DFT results

A neutral argon interstitial in Sr4Pd5Zn3 (P-6m2) (36-site supercell, all Δμ = 0 relative to the elemental phases) was studied in DFT-HSE06 (remark: doubtful: it includes the strain energy of another functional's geometry), where its energy of formation equals 2.93 eV.
a BaV2F6(10-11) slab (P-31m) (14.3 Å slab) was studied in HISS (remark: not the ground state), where its net spin moment equals 0.67 μB per atom.